At the r2SCAN+U+rVV10 level, orthorhombic CrVF7 (Imma) shows a magnetic moment of 0.2 μB per atom.

At the r2SCAN+rVV10 level, orthorhombic YSe2F (Imma) shows a magnetic moment of 0.0 μB per atom.

At the r²SCAN level, NbFe4Al8 (I4/mmm) (remark: the magnetic order is undecided) shows a magnetic moment of 0.5 μB per atom.

At the r2SCAN+U level, monoclinic Mg2Cd5FeSn4O16 (C2) (remark: the magnetic order is undecided) shows a magnetic moment of 0.1 μB per atom.

At the HSE06 level, tetragonal Ba2AlSi2O7Cl (P4bm) shows a magnetic moment of 0.0 μB per atom.

According to r²SCAN, rhombohedral GaMo3O6 (R3) has a magnetic moment of 0.0 μB per atom.

According to r²SCAN, Dy2MoO5 (C2/m) (remark: 4f moments left out) has a magnetic moment of 0.0 μB per atom.

According to r2SCAN+U, CuZnV2O6 (P-1) (remark: the magnetic order is undecided) has a magnetic moment of 0.1 μB per atom.

According to r²SCAN, NbFeGe (P4/nmm) has a magnetic moment of 0.0 μB per atom.

At the r2SCAN+rVV10 level, monoclinic Gd2SnO4 (C2/c) (remark: the magnetic order is undecided) shows a magnetic moment of 0.0 μB per atom.

According to r2SCAN+U, monoclinic Sr2YMn2FeO9 (P21/c) (remark: the magnetic order is undecided) has a magnetic moment of 0.0 μB per atom.

At the r2SCAN+U level, cubic CaFe3Ti4O12 (Im-3) (remark: the magnetic order is undecided) shows a magnetic moment of 0.6 μB per atom.